{"compound": "C12H18BaN8O10", "space_group": "C2", "method": "r2SCAN+rVV10 and r2SCAN", "strongest Raman line [cm-1]": 210, "strongest Raman line percent of area": 5, "strongest Raman line efficiency [×10⁻⁹ per cm per sr]": 36, "total Raman efficiency [×10⁻⁹ per cm per sr]": 730, "mean electronic permittivity": 2.63}